Q: What does DFT (PBE) give for N substituting for C (site 2 of 5) in Ta2Si3C5 (Cm) (1 in 15)?
A: The lattice parameter a is 5.508 angstrom, the b is 3.180 angstrom, the cell parameter along the c axis is 13.77 angstrom, the average distance from the impurity site to the 4 nearest atoms is 1.995 angstrom and the ΔV_atom/V_atom is -0.738 %.

Q: What does r2SCAN meta-GGA give for an Y substitutional on Hf (Y_Hf) in m-hafnium(IV) oxide (1 in 8)?
A: The lattice parameter a is 5.187 angstrom, the b is 5.179 angstrom, the cell parameter along the c axis is 5.303 angstrom, the average distance from the impurity site to the 7 nearest atoms is 2.270 angstrom and the ΔV_atom/V_atom is 2.826 %.

Q: What does r2SCAN meta-GGA give for Si substituting for N in YN (P63/mmc) (1 in 24)?
A: The lattice parameter a is 4.056 angstrom, the cell parameter along the c axis is 4.935 angstrom, the average distance from the impurity site to the 5 nearest atoms is 2.636 angstrom and the ΔV_atom/V_atom is 2.520 %.

Q: What does DFT (PBEsol) give for As substituting for Si (next to 2 Nb, 6 Si and 4 Ta) in NbTaSi2 (Pmm2) (12.5% As)?
A: The lattice parameter a is 3.232 angstrom, the b is 3.894 angstrom, the cell parameter along the c axis is 5.030 angstrom, the average distance from the impurity site to the 12 nearest atoms is 2.881 angstrom and the ΔV_atom/V_atom is 1.246 %.

Task: estimate the DFT (PBE) result for substitutional P (P_Ge) in germanium (1 in 54).
Answer: lattice parameter a 5.772 angstrom, average distance from the impurity site to the 4 nearest atoms 2.474 angstrom and ΔV_atom/V_atom 0.196 %

Q: What does PBE+D3(BJ) give for Pt4Se5Te3 (P3m1)?
A: The lattice parameter a is 3.887 angstrom and the cell parameter along the c axis is 19.51 angstrom.

Q: What does PBE+D3(BJ) give for Cl substituting for Se (next to 1 Nb and 2 W) in NbWS2Se2 (Pmm2) (25% Cl)?
A: The lattice parameter a is 3.266 angstrom, the b is 12.26 angstrom, the cell parameter along the c axis is 5.652 angstrom, the average distance from the impurity site to the 3 nearest atoms is 2.477 angstrom and the ΔV_atom/V_atom is -1.515 %.

Q: What does DFT (PBE) give for trigonal Cd2HgS2Se (P3m1, #156)?
A: The lattice parameter a is 4.277 angstrom and the cell parameter along the c axis is 20.93 angstrom.

Task: estimate the DFT (PBE) result for RuFe2Ni (P4/mmm).
Answer: lattice parameter a 2.977 angstrom, cell parameter along the c axis 5.563 angstrom, mass per unit volume 9.142 g/cm3, mean NN distance 2.506 angstrom and minimum distance between any two atoms 2.488 angstrom

Q: What does DFT (PBEsol) give for a Te substitutional on I (Te_I) in cubic Cu3AgI4 (P-43m, #215) (6.25% Te)?
A: The lattice parameter a is 6.048 angstrom and the ΔV_atom/V_atom is -0.464 %.

Q: What does DFT (PBEsol) give for monoclinic Pt3NiSi4 (Pm, #6)?
A: The lattice parameter a is 5.443 angstrom, the b is 3.537 angstrom, the cell parameter along the c axis is 5.879 angstrom, the mass per unit volume is 11.10 g/cm3, the mean NN distance is 2.372 angstrom and the avg. distance from Ni to its 10 NNs is 2.570 angstrom.

Q: What does DFT (PBE) give for monoclinic CoPdSi2 (P21, #4)?
A: The lattice parameter a is 4.640 angstrom, the b is 4.663 angstrom, the cell parameter along the c axis is 4.653 angstrom, the mass per unit volume is 7.310 g/cm3, the mean NN distance is 2.400 angstrom and the angle β between the conventional lattice vectors a and c is 91.85 °.

Task: estimate the DFT (PBEsol) result for a Ba substitutional on Rb (Ba_Rb) in trigonal Rb2Hg7 (P-3m1, #164) (16.7% Ba).
Answer: lattice parameter a 6.824 angstrom, cell parameter along the c axis 6.412 angstrom, average distance from the impurity site to the 18 nearest atoms 3.842 angstrom and ΔV_atom/V_atom -1.572 %

Task: estimate the DFT (PBE) result for monoclinic In5P2As3 (Cm, #8).
Answer: lattice parameter a 7.464 angstrom, b 21.57 angstrom and cell parameter along the c axis 4.302 angstrom

Task: estimate the DFT (PBE) result for a Ti substitutional on Sc (Ti_Sc) (site 1 of 2) in trigonal Sc2InN3 (P-3m1, #164) (1 in 12).
Answer: lattice parameter a 3.231 angstrom, cell parameter along the c axis 15.80 angstrom, average distance from the impurity site to the 6 nearest atoms 2.173 angstrom and ΔV_atom/V_atom -1.007 %

Task: estimate the DFT (PBEsol) result for CuSeO4 (Cmcm).
Answer: lattice parameter a 5.495 angstrom, b 8.039 angstrom, cell parameter along the c axis 6.482 angstrom, mass per unit volume 4.790 g/cm3, mean NN distance 1.721 angstrom and avg. distance from Se to its 4 NNs 1.682 angstrom

Task: estimate the PBE+D3(BJ) result for Sb substituting for Ti in TiPtSe4 (P-3m1) (1 in 4).
Answer: lattice parameter a 3.724 angstrom, cell parameter along the c axis 10.59 angstrom, average distance from the impurity site to the 6 nearest atoms 2.738 angstrom and ΔV_atom/V_atom 2.554 %

Task: estimate the DFT (PBE) result for monoclinic aluminium orthophosphate (P21, #4).
Answer: lattice parameter a 5.101 angstrom, b 8.481 angstrom, cell parameter along the c axis 5.171 angstrom, mass per unit volume 2.080 g/cm3, angle β between the conventional lattice vectors a and c 119.5 ° and minimum distance between any two atoms 1.529 angstrom
In experiments on AlPO4 (phase not stated), the density is 2.59 g/cm³ (288 to 298 K).

Q: What does DFT (PBEsol) give for rhombohedral lithium indate (R-3m, #166)?
A: The lattice parameter a is 3.175 angstrom and the cell parameter along the c axis is 14.95 angstrom.

Q: What does DFT (PBEsol) give for a Hg substitutional on In (Hg_In) (site 2 of 2) in rhombohedral In2Ga3P5 (R3m, #160) (12.5% Hg)?
A: The lattice parameter a is 3.950 angstrom, the cell parameter along the c axis is 49.03 angstrom, the average distance from the impurity site to the 4 nearest atoms is 2.494 angstrom and the ΔV_atom/V_atom is -0.440 %.

Q: What does DFT (PBEsol) give for CoNiGe4 (R-3m)?
A: The lattice parameter a is 3.975 angstrom and the cell parameter along the c axis is 19.50 angstrom.

Task: estimate the DFT (PBE) result for a Ba substitutional on K (Ba_K) in rhombohedral RbKH2 (R-3m, #166) (1 in 7).
Answer: lattice parameter a 4.151 angstrom, cell parameter along the c axis 20.41 angstrom, average distance from the impurity site to the 6 nearest atoms 2.764 angstrom and ΔV_atom/V_atom 1.234 %

Q: What does r2SCAN meta-GGA give for a vanadium substitutional on Ti in C54-titanium disilicide (8.33% V)?
A: The lattice parameter a is 4.767 angstrom, the b is 8.205 angstrom, the cell parameter along the c axis is 8.500 angstrom, the average distance from the impurity site to the 10 nearest atoms is 2.635 angstrom and the ΔV_atom/V_atom is -0.999 %.

Task: estimate the DFT (PBE) result for Cu2CaO2 (I41/amd).
Answer: lattice parameter a 5.350 angstrom and cell parameter along the c axis 9.559 angstrom

Task: estimate the PBE+D3(BJ) result for an Al substitutional on Mo (Al_Mo) (site 2 of 2) in trigonal NbWMo2Se8 (P3m1, #156) (25% Al).
Answer: lattice parameter a 3.330 angstrom, cell parameter along the c axis 25.34 angstrom, average distance from the impurity site to the 6 nearest atoms 2.507 angstrom and ΔV_atom/V_atom 0.976 %

Task: estimate the DFT (PBEsol) result for monoclinic SnGePAs (Cm, #8).
Answer: lattice parameter a 6.994 angstrom, b 3.744 angstrom and cell parameter along the c axis 6.997 angstrom

Task: estimate the DFT (PBEsol) result for rhombohedral Al2PAs (R3m, #160).
Answer: lattice parameter a 3.942 angstrom and cell parameter along the c axis 19.32 angstrom

Q: What does r2SCAN meta-GGA give for a Sc substitutional on Y (Sc_Y) in hexagonal YPt5 (P6/mmm, #191) (1 in 6)?
A: The lattice parameter a is 5.302 angstrom, the cell parameter along the c axis is 4.432 angstrom, the average distance from the impurity site to the 18 nearest atoms is 3.302 angstrom and the ΔV_atom/V_atom is -0.479 %.

Task: estimate the DFT (PBEsol) result for Li substituting for Na in NaI (Fm-3m) (1 in 16).
Answer: lattice parameter a 6.379 angstrom, average distance from the impurity site to the 6 nearest atoms 3.079 angstrom and ΔV_atom/V_atom -1.291 %

Task: estimate the PBE+D3(BJ) result for BiSbTe2Se (R3m).
Answer: lattice parameter a 4.253 angstrom, cell parameter along the c axis 29.34 angstrom, mass per unit volume 7.208 g/cm3, mean NN distance 2.992 angstrom and average layer-to-layer distance 9.780 angstrom

Task: estimate the PBE+D3(BJ) result for monoclinic TiSnS2Se2 (Cm, #8).
Answer: lattice parameter a 13.36 angstrom, b 3.547 angstrom, cell parameter along the c axis 6.434 angstrom, mass per unit volume 4.825 g/cm3, mean NN distance 2.506 angstrom and angle β between the conventional lattice vectors a and c 118.6 °

Q: What does r2SCAN meta-GGA give for monoclinic HfTi2NbSi8 (Pm, #6)?
A: The lattice parameter a is 7.123 angstrom, the b is 3.592 angstrom and the cell parameter along the c axis is 7.195 angstrom.